Q: What does PBEsol give for PbHgSeTe (P4/mmm, tetragonal) (under 6 GPa)?
A: The relative volume change is -9.000 %.

Q: What does PBEsol give for CuAu-I AlInAs2 ((001) plane strained biaxially by +1.2%)?
A: The average electron effective mass is 0.05 mₑ.